Calculated properties

* 3C-SiC (F-43m) at a substitutional Pb doping level of 7.6×10²⁰/cm³ (1.56% of Si sites), periodic charge-neutral doping, pristine r2SCAN lattice constants, SOC not included: TASK on r2SCAN geometries (remark: not checked against measurements) conduction electron group velocity as a fraction of the undoped band's at the filling level for one electron per dopant atom, corrected for folding by the dopant superlattice 0.99, Bloch spectral weight of the unfolded CB where EF would lie if each dopant donated one electron 98 %, Pb-projected weight of the conduction band at the EF expected for one electron per dopant 1.4 %, replaced-atom character of the undoped conduction band at the energy corresponding to a filling of one electron per dopant 1.1 %
* clean (0001)-oriented α-Al2O3 surface, C atom (bonded to 2 H, N and C) of intact adsorbed HNEtMe, θ = 0.73 nm⁻²: HSE06 ΔSCF on r2SCAN+rVV10 geometries (remark: not checked against measurements) core-level C 1s binding-energy shift (relative to C bonded to 2 H, N and C in gaseous HNEtMe) 0.35 eV